Simulation summary

Ta2ReB2 (P4/mbm), (211) surface / r2SCAN / γ_surf 3.33 J/m2
(100)-oriented AlBMgO₄ surface (Pnma) / r2SCAN / γ_surf 1.50 J/m2
(010)-oriented Ca₂HoO₆Ta surface (P2₁/c) / r2SCAN / γ_surf 1.34 J/m2
(010)-oriented CdCuGaS₃ surface (Cc) / r2SCAN+rVV10 / γ_surf 0.66 J/m2
(12-32)-oriented K₂O₁₂Te₃V surface (R-3m) / r2SCAN / γ_surf 0.76 J/m2
(310)-oriented Au₃Sb₄Y₃ surface (I-43d) / r2SCAN (remark: may be polar) / γ_surf 0.94 J/m2
(210)-oriented MnO₆Sn₂ surface (P4₂/mnm) / r2SCAN+U (remark: may be polar) / γ_surf 1.47 J/m2
(20-25)-oriented Ag₂O₆TeZr surface (R-3) / r2SCAN / γ_surf 1.14 J/m2
(100)-oriented GeO₄Ti surface (I4₁md) / r2SCAN / γ_surf 0.73 J/m2
Sc4ZrO (C2/c), (100) surface / r2SCAN / γ_surf 1.36 J/m2
(141)-oriented CuHg₂Te₃ surface (Imm2) / r2SCAN+rVV10 / γ_surf 0.38 J/m2
(201)-oriented C₃Mo₂Ti₂ surface (C2/m) / r2SCAN / γ_surf 2.45 J/m2
CaIrSn2 (Cmcm), (170) surface / r2SCAN+rVV10 / γ_surf 1.07 J/m2
BaRh2Si9 (C2/c), (130) surface / r2SCAN / γ_surf 1.22 J/m2
(101)-oriented ordered Sr₀.₅Ca₀.₅TiO₃ surface (Cmcm) / r2SCAN / γ_surf 1.09 J/m2
CdAl4As4S (Cm), (11-4) surface / r2SCAN / γ_surf 0.68 J/m2
(101)-oriented B₂Nb₂Os surface (P4/mnc) / r2SCAN / γ_surf 2.72 J/m2
(20-1)-oriented Al₃Sr₂Zn surface (Cm) / PBEsol / γ_surf 0.65 J/m2
(110)-oriented O₅Pb₂Te surface (C2/c) / r2SCAN / γ_surf 0.44 J/m2
(0001)-oriented NbRh₆Zr surface (P6₃/mmc) / r2SCAN / γ_surf 2.31 J/m2
(10-13)-oriented Al₂DyGe₂ surface (P-3m1) / r2SCAN / γ_surf 0.77 J/m2
(331)-oriented ordered In₀.₇₅Al₀.₂₅Bi surface (P-43m) / r2SCAN+rVV10 / γ_surf 0.54 J/m2
(112)-oriented Ga₂NiSc surface (Cmcm), non-spin-polarized / r2SCAN / γ_surf 1.57 J/m2
uklonskovite (NaMg(SO₄)F·2H₂O), (100) slab / r2SCAN / γ_surf 0.32 J/m2
Sr4V4O11 (C2/m), (11-3) surface / r2SCAN / γ_surf 1.06 J/m2
Zr3NbCo8 (R3m), (10-17) surface / r2SCAN / γ_surf 2.41 J/m2
NiSb2O6 (P42/mnm), (210) surface / r2SCAN+U (remark: may be polar) / γ_surf 1.65 J/m2
(111)-oriented CuNiZr₂ surface (P2₁/m), non-spin-polarized / r2SCAN / γ_surf 1.78 J/m2
Cd5Te4S (P3m1), (21-30) surface / r2SCAN+rVV10 / γ_surf 0.34 J/m2
(100)-oriented BaIn₆Pd surface (P4/mmm) / r2SCAN / γ_surf 0.67 J/m2
(105)-oriented AsTa surface (I4₁md) / r2SCAN / γ_surf 2.08 J/m2
(21-31)-oriented Pd₃SrZn₂ surface (P6/mmm) / r2SCAN / γ_surf 1.24 J/m2